Computed values

PBE+D3(BJ) run on Al3As2Sb in Imm2, (010) surface, 18.8 Å film finished: valence band maximum below the vacuum level = 4.9 eV
PBEsol run on wurtzite ZnTe(11-20) slab in #186, 4.3 Å film finished: valence band maximum below the vacuum level = 5.6 eV; vs observed: ZnTe (F-43m): ionisation energy = 5.79 eV